Computed values

formula, symmetry, case, functional, result
Zr2InN MAX phase, -, "scandium substitutional on zirconium (Sc(Zr)), site fraction 1/16", r²SCAN, energy of substitution -0.39 eV
Fe3GaSi2, P6/mmm, "neutral gallium antisite on the silicon site (Ga(Si)), 36-site supercell", HSE, electronic density of states near the Fermi level (within about 0.4 eV) 0.247 states/eV per atom; DOS spin polarization near E_F -29.22 %; net spin magnetisation per cell 38.11 Bohr magnetons; maximum spin magnetic moment on a single atom 2.472 Bohr magnetons